{"compound": "molybdenum carbide Mo2C", "space_group": "#162", "system": "silicon dissolved at low concentration", "method": "DFT (r2SCAN)", "remark": "it replaces Mo; with a chemical potential of -0.02 eV for the replaced atom", "solution enthalpy referenced to the pure solute element [eV]": 1.70}
{"compound": "BaZn2O3", "space_group": "Immm", "system": "(010) surface, ending in BaZn2O3 over BaZn2O3", "method": "DFT (r2SCAN)", "γ_surf [J m-2]": 0.83}
{"compound": "melilite-type Sr2ZnGe2OS6", "system": "(100) surface plane, S-terminated, with Sr beneath", "method": "DFT (r2SCAN)", "γ_surf [J m-2]": 0.63}
{"compound": "SnGe7Te8", "space_group": "#160", "system": "electron trapped by its own lattice distortion", "method": "r2SCAN+rVV10", "remark": "no self-trapped carrier was found", "self-trapping energy [eV]": 0.00}
{"compound": "AgSbSO2F6", "space_group": "#14", "system": "(010) surface plane, terminated by O (out of SO), with F, O, S (out of SO), 2 F, Ag (out of AgSb), Sb (out of AgSb), 2 F, O (out of SO), F, F, F, O, S (out of SO) and 2 F beneath", "method": "DFT (r2SCAN)", "calculated E_gap at the surface [eV]": 2.33}
{"compound": "PtP2O6", "space_group": "#53", "system": "C substitutional on O, on the 4g position, fractional coordinates 0.25, 0.35, 0.25", "method": "r2SCAN with HSE06 band edges", "remark": "further charges may be stable", "full width at half maximum of the emission band at 300 K for electron capture at charge 0 [eV]": 0.59}
{"compound": "tetragonal YOF", "space_group": "#129", "method": "DFT (r2SCAN)", "E_hull [meV/atom]": 17, "cohesive energy Ec [eV/atom]": 6.81, "ρ [g/cm^3]": 5.14, "experiment": "YOF (phase not stated): density 5.18 g/cm³"}
{"compound": "MgCo2(PO4)2", "space_group": "P21/c", "system": "(011) surface, ending in O over Co, O, P and O, from the bulk band edges", "method": "r2SCAN+U", "ionization energy [eV]": 7.39}
{"compound": "SrY2Si3O10", "space_group": "#2", "system": "Sr-on-Y antisite, 2i, frac. coords. 0.36 0.75 0.99, growth conditions minimizing the defect's E_form", "method": "r2SCAN with HSE06 band edges", "remark": "further charges may be stable", "formation energy with the Fermi level at midgap [eV]": -0.19}
{"compound": "V3AsN", "space_group": "#63", "system": "vacancy-mediated N self-diffusion, path: the easiest", "method": "r2SCAN on a learned potential's paths", "diffusion barrier [eV]": 2.19}
{"compound": "PbGe(PO4)2", "space_group": "#15", "system": "(111) surface plane, terminated by 2 O, with Pb beneath", "method": "DFT (r2SCAN)", "γ_surf [J m-2]": 0.71}
{"compound": "strontium copper rhodium oxide Sr3CuRhO6", "space_group": "#15", "system": "(010) surface plane, Sr2O2-terminated, with Sr beneath", "method": "DFT (r2SCAN)", "sphere-integrated magnetic moment of the topmost copper atoms [Bohr magnetons]": 0.65, "sphere-integrated magnetic moment of the topmost rhodium atoms [Bohr magnetons]": 0.45}